Simulation summary

## In2Ga2SSe3, sheet, +4.8% biaxial strain in its plane
PBE results
remark: doubtful
ionization potential: 5.85 eV

## BrClIn2, ultrathin sheet, isotropic in-plane strain of +2%
PBEsol results
remark: doubtful
ionization potential: 4.92 eV

## aluminum monotelluride, ultrathin sheet
HSE06@PBE results
ionization potential: 5.15 eV

## InSe, sheet, +1% biaxial strain in its plane
PBE results
ionization potential: 5.89 eV

## MoSSe3Te2W2, ultrathin sheet, isotropic in-plane strain of +1.5%
PBE results
remark: doubtful
ionization potential: 5.01 eV

## Se6Sn2Ti, ultrathin sheet, -1.5% uniaxial strain along the shortest lattice vector
HSE06 results
remark: doubtful: the result may owe much to the strain of another method's geometry
ionization potential: 5.88 eV

## chromium(III) oxychloride, ultrathin sheet
PBEsol results
ionization potential: 5.52 eV

## CaCl4Zn, ultrathin sheet, isotropic in-plane strain of +1.5%
PBE results
ionization potential: 7.88 eV

## Mo2SSe3, ultrathin sheet
PBEsol results
remark: doubtful
ionization potential: 5.65 eV

## boron nitride, ultrathin sheet
PBE results
ionization potential: 5.82 eV

## MgO2Sn, ultrathin sheet
LDA results
remark: doubtful: it relaxed to a cell whose proportions differ from the given one's by over 8%
ionization potential: 5.17 eV

## MoSe4W, ultrathin sheet, uniaxially strained in-plane by +2.4%, normal to a shortest lattice vector
HSE06 results
ionization potential: 5.65 eV

## GeSe4Sn, ultrathin sheet, isotropic in-plane strain of -2.4%
HSEsol results
remark: doubtful: the step to a band edge, which was taken from another method's bands, may not hold here
ionization potential: 6.01 eV

## tungsten sulfoselenide, ultrathin sheet
PBE results
remark: doubtful
ionization potential: 5.23 eV

## lead sulfide, ultrathin sheet, at the lattice parameters of PbSe
LAK results
ionization potential: 5.15 eV

## HfS2Se2Zr, ultrathin sheet, isotropic in-plane strain of -0.75%
PBE results
ionization potential: 5.81 eV